Calculated properties

Q: What does DFT (r2SCAN) give for Hf at the Σ17 (530)[001] STGB in bcc Mo (solute swapped for a Mo atom 1.9 Å from the plane of the boundary, one per 0.87 nm² of boundary area) (remark: this method missed its lab check)?
A: The impurity segregation energy with respect to the substitutional position in bulk Mo (negative = attractive) is -0.29 eV.